Simulation summary

When Sr4NbSnTi2O12 (I4/mmm) is calculated with MACE-MPA-0 (machine-learned potential), the mean atomic volume is 13.0 Å³/atom.